zinc-blende gallium(III) arsenide [F-43m, cubic], Ti-on-Ga substitution (Ti_Ga), spin-1/2 center with net charge 0 and nearly D2d geometry by HSE -> total spin population on the As atoms -0.04 electrons, total spin population on the Ga atoms 0.04 electrons, total spin population on the Ti atoms 1.00 electrons